Calculated properties

amorphous In-Ga-Zn oxide (In:Ga:Zn = 3:1:1), O atom (neighbours Ga at 1.88 Å (which has 4 O), Zn at 2.14 Å (4 O), In at 2.14 Å (5 O), In at 2.18 Å (6 O); 2.6 Å from the defect) at an O vacancy (charge 0; the missing O was bonded to 2 In and 2 Zn; nearest metals Zn at 1.4 Å, Zn at 1.5 Å, In at 2.4 Å, In at 2.6 Å and Zn at 3.6 Å), 1 eV broadening, energy scale calibrated to ZnO's measured peak; r²SCAN with a full core hole (remark: not checked against measurements; a learned potential made the glass); peak cross-section of the O K-edge absorption (1st of 2 peaks) 1.17 Mb; peak cross-section of the O K-edge absorption (2nd of 2 peaks) 0.84 Mb
Ru(0001) with 0.25 ML of O in hcp hollows, (2×2), gain peak (mostly the C-C stretch of CH bonded to two C and Pt; the 3rd highest in wavenumber of 3 such) in the infrared difference spectrum (after less before, reacting groups only, field normal to the surface, 20 cm-1 line width) of the step Pt(MeCp)Me3 → Pt(MeCp)Me2* + Me*, supercell cross-section 1.0 nm²; r²SCAN+rVV10 (remark: such values missed their lab check in r2SCAN+rVV10; the product may have lower forms); harmonic wavenumber 1255 cm-1
amorphous InGaZnO4 (cooled at 3 K/ps), O atom (bonded to 1 Ga and 2 Zn; 2.83 Å from the defect) at an O vacancy holding one H (charge -1; as H on metal; the missing O was bonded to 2 Ga and 2 Zn; nearest metals Ga at 1.6 Å, Zn at 1.7 Å, Zn at 2.0 Å, Ga at 2.5 Å and Zn at 3.4 Å); r2SCAN (remark: not checked against measurements; a learned potential made the glass; it may ionize in a larger cell; metals trap two of the electrons, and in HSE06 such forms are almost never as stable as charge +1; without the cell's charged background, about 0.2 eV higher per unit of positive charge; with the core hole its sign may differ); initial-state O 1s binding-energy shift (relative to its element's mean in the defect-free film) -0.52 eV; initial-state O 1s binding-energy shift (relative to the same atom without the defect) -0.17 eV
(2×2) adatom and rest-atom reconstruction of bare Si(111), surface Si atom (bonded to H and 3 Si; 1.1 Å below the adsorbate-free surface's top heavy atom) beside reacted HCl (split into Cl (on Si) and H (on Si)), 0.65 nm⁻² coverage; r²SCAN+rVV10 (remark: the real surface's full reconstruction is left out; other products may be lower); bond length Si-H 1.49 Å; bond length Si-Si 2.34 Å
Cl loss from adsorbed SiCl₄ to give SiCl₃* and Cl* on the Ni/Si termination of NiSi(111) after preadsorption of 6.9 CO/nm², cell cross-section 1.16 nm^2; harmonic transition-state theory on optB88-vdW//rev-vdW-DF2 (remark: the same calculation in rev-vdW-DF2 missed its lab check on clean surfaces' barriers; the surface itself rearranges; may be too fast, as any rise to the separated fragments isn't counted); log10 of the forward rate constant in s⁻¹ (200 °C) -6.4; log10 of the forward rate constant in s⁻¹ (300 °C) -3.2; log10 of the forward rate constant in s⁻¹ (400 °C) -0.9; log10 of the reaction probability per collision from the gas (300 °C, if the layer doesn't block it) -13.3
bare tetragonal SrTiO3(001), SrO-ended, ordered monolayer of the amine C8H19N (R-NH2 → RNH2*, R = octyl), 3.3 molecules per square nanometre, with 1 in the computational cell; optB88-vdW on rev-vdW-DF2 geometries (remark: this kind of calculation missed its lab check; such changes were mostly too negative); change in work function on coating (the step in the vacuum level, with no band bending) 0.21 eV
O dangling bond (backed by one Si) with added H near the interface of SiO2 on Si0.5Ge0.5(001) strained to Si, depth in a-SiO₂ = 5.5 Å, relative to interface 1; HISS (remark: one site in one model; a lower structure may be missing; the same calculation in HSE06 missed its lab check); passivation reaction energy (negative if exothermic) exchanging atoms with H2 molecules (Fermi level at mid-gap of Si0.5Ge0.5) -2.29 eV
HfZrO₄ in #7, N_O-Si_Hf, polar orthorhombic phase, Hf and Zr in alternate (001) planes, charge 0, spin 1/2, on the O site with 2 Hf and 1 Zr at a mean 2.11 Å, about C1 symmetry, nucleus: Zr with 6 O at 2.11 to 2.31 Å and 1 N at 2.32 Å, 2.32 Å from the atom with the most spin; r²SCAN on HSE06 geometries (remark: this charge is never the stable one); quadrupole coupling eQVzz/h of ⁹¹Zr -31.2 MHz; net spin on the atom (in its Voronoi cell) -0.009 electrons
B out-diffusion at the Rh(110) surface, B coverage 1.6 nm⁻², lowest-energy subsurface site (depth ≤ 2.15 Å) → lowest-energy adsorption site; r²SCAN+rVV10 + harmonic transition-state theory on rescaled rev-vdW-DF2 geometries and vibrations (remark: not checked against measurements; a host atom moved far off its site); log10 of the rate constant in s⁻¹ (200 °C) 11.2; log10 of the rate constant in s⁻¹ (300 °C) 11.5; log10 of the rate constant in s⁻¹ (400 °C) 11.7
clean Al(111) surface, surface Al atom (bonded to 9 Al, and to O of the adsorbate; level with the adsorbate-free surface's top heavy atom; one of 2 alike) beside reacted NO (split into N (on Al) and O (on Al)), 0.91 nm⁻² coverage; r²SCAN+rVV10 (remark: other products may be lower); shortest bond length Al-Al 2.76 Å; longest bond length Al-Al 2.99 Å; bond length Al-O (to the adsorbate) 1.83 Å
amorphous In-Ga-Zn oxide (In:Ga:Zn = 1:3:2), Ga atom (bonded to 4 O at 1.82 to 1.91 Å), defect-free, quenched sample 6; r²SCAN with semicore states (remark: such values missed their lab check; a learned potential made the glass); quadrupole coupling C_Q of ⁷¹Ga 19.0 MHz
InAlP₂ in #115, Ni_In; HSE06 (remark: less sure for a partly filled d or f shell; this method missed its lab check); transition level above valence band (0/-1) 0.38 eV; transition level below conduction band (0/-1) 1.89 eV; transition level above valence band (-1/-2) 1.90 eV; transition level below conduction band (-1/-2) 0.36 eV
reaction SiBr* + H* → HBr* + Si* on Si-terminated ZrSi2(021) (axes c < a < b); rev-vdW-DF2 (remark: not checked against measurements); reaction energy (each species adsorbed separately) 1.56 eV
Al₄Sb₃As in #215, Ag_Al, ordered phase of the alloy; DD-RSH-CAM; distance from the Ag atom to its nearest neighbour, As (charge 0) 2.55 Å; displacement of the Ag atom from the lattice site (charge 0) 0.16 Å; distance from the Ag atom to its nearest neighbour, As (charge -1) 2.56 Å; displacement of the Ag atom from the lattice site (charge -1) 0.13 Å; distance from the Ag atom to its nearest neighbour, As (charge -2) 2.57 Å; displacement of the Ag atom from the lattice site (charge -2) 0.10 Å
HfO2 in Pca21, Si on Hf's site next to interstitial O, charge +2, at a 3-fold site of O, C1 symmetry, local vibrational mode: the 2nd highest of 4; r2SCAN (remark: its lab check passed, but had no case like this); harmonic wavenumber 889 cm-1; harmonic wavenumber (³⁰Si in place of ²⁸Si at the defect's Si) 879 cm-1; harmonic wavenumber (¹⁸O in place of ¹⁶O at an O 1.66 Å from the defect's Si) 879 cm-1
vacancy-compensated Ho-doped Pca2₁ HfO₂, Ho on 12.5% of cation sites and vacancies on 3.12% of O sites, all stresses relaxed to zero, one SQS model Hf₂₈Ho₄O₆₂, homogeneous (not domain-wall) switching with polar and spacer layers swapped; r²SCAN+rVV10; mean travel of the anions relative to the cations 0.485 Å; effective charge of an anion over its travel -1.96 e